Simulation summary

r2SCAN+rVV10 run on amorphous Si57Ca43 oxynitride with 31% N (remark: a learned potential made the glass) finished: c_v (harmonic, 500 K) = 0.900 J/(g K), c_v (harmonic, 600 K) = 0.948 J/(g K)
r2SCAN+rVV10 run on a-O-Y-Hf (18.2 at.% Y and 18.2 at.% Hf, balance O) (remark: a learned potential made the glass) finished: c_v (harmonic, 500 K) = 0.385 J/(g K), c_v (harmonic, 600 K) = 0.396 J/(g K)
r2SCAN+rVV10 run on amorphous silicon boron oxynitride (B/(Si+B) = 0.35, N/(N+O) = 0.21) (remark: a learned potential made the glass; the cells have voids) finished: c_v (harmonic, 500 K) = 1.04 J/(g K), c_v (harmonic, 600 K) = 1.12 J/(g K)
r2SCAN+rVV10 run on amorphous Nb45Ta33Hf22 oxide (remark: a learned potential made the glass) finished: c_v (harmonic, 100 K) = 0.150 J/(g K), c_v (harmonic, 150 K) = 0.222 J/(g K), c_v (harmonic, 200 K) = 0.277 J/(g K), c_v (harmonic, 250 K) = 0.319 J/(g K), c_v (harmonic, 300 K) = 0.351 J/(g K), c_v (harmonic, 400 K) = 0.392 J/(g K)
r2SCAN+rVV10 run on a-C-Si (49 at.% Si, balance C, ρ = 2.469 g/cm³) (remark: a learned potential made the glass; the glass is under strong stress) finished: c_v (harmonic, 100 K) = 0.178 J/(g K), c_v (harmonic, 150 K) = 0.360 J/(g K), c_v (harmonic, 200 K) = 0.528 J/(g K), c_v (harmonic, 250 K) = 0.668 J/(g K), c_v (harmonic, 300 K) = 0.780 J/(g K), c_v (harmonic, 400 K) = 0.934 J/(g K)
r2SCAN+rVV10 run on amorphous Hf82Sc12Si6 oxynitride with 30% N (remark: a learned potential made the glass) finished: c_v (harmonic, 100 K) = 0.118 J/(g K), c_v (harmonic, 150 K) = 0.174 J/(g K), c_v (harmonic, 200 K) = 0.219 J/(g K), c_v (harmonic, 250 K) = 0.253 J/(g K), c_v (harmonic, 300 K) = 0.278 J/(g K), c_v (harmonic, 400 K) = 0.311 J/(g K)
r2SCAN+rVV10 run on amorphous boron-nitrogen-hydrogen (74 at.% B, 8 at.% N and 18 at.% H, ρ = 2.446 g/cm³) (remark: a learned potential made the glass; the glass is under strong stress) finished: c_v (harmonic, 100 K) = 0.144 J/(g K), c_v (harmonic, 150 K) = 0.350 J/(g K), c_v (harmonic, 200 K) = 0.596 J/(g K), c_v (harmonic, 250 K) = 0.846 J/(g K), c_v (harmonic, 300 K) = 1.08 J/(g K), c_v (harmonic, 400 K) = 1.46 J/(g K)
r2SCAN+rVV10 run on a-Se0.51As0.22Ge0.21S0.06 (remark: a learned potential made the glass) finished: c_v (harmonic, 500 K) = 0.330 J/(g K), c_v (harmonic, 600 K) = 0.332 J/(g K)
r2SCAN+rVV10 run on a-Ge0.39S0.38Sb0.23 (remark: a learned potential made the glass) finished: c_v (harmonic, 500 K) = 0.354 J/(g K), c_v (harmonic, 600 K) = 0.357 J/(g K)
r2SCAN+rVV10 run on a-Ge0.42Se0.31As0.27 (remark: a learned potential made the glass) finished: c_v (harmonic, 500 K) = 0.325 J/(g K), c_v (harmonic, 600 K) = 0.327 J/(g K)
DFT (r2SCAN) run on Fe0.67B0.16Si0.12Ta0.05 amorphous alloy (remark: a learned potential made the glass) finished: c_v (harmonic, 100 K) = 0.212 J/(g K), c_v (harmonic, 150 K) = 0.302 J/(g K), c_v (harmonic, 200 K) = 0.357 J/(g K), c_v (harmonic, 250 K) = 0.391 J/(g K), c_v (harmonic, 300 K) = 0.414 J/(g K), c_v (harmonic, 400 K) = 0.440 J/(g K)
r2SCAN+rVV10 run on amorphous silicon calcium oxynitride (Ca/(Si+Ca) = 0.09, N/(N+O) = 0.12) (remark: a learned potential made the glass; the cells have voids) finished: c_v (harmonic, 100 K) = 0.253 J/(g K), c_v (harmonic, 150 K) = 0.403 J/(g K), c_v (harmonic, 200 K) = 0.529 J/(g K), c_v (harmonic, 250 K) = 0.636 J/(g K), c_v (harmonic, 300 K) = 0.726 J/(g K), c_v (harmonic, 400 K) = 0.862 J/(g K)